Co1 Fe2 Ge2 Mn1 (P3m1) by MACE-MPA-0 (machine-learned potential) → volume 12.0 Å³/atom
Cs1 Hg1 I6 Pd1 Rb1 (I-4m2) by PBE → volume 44.7 Å³/atom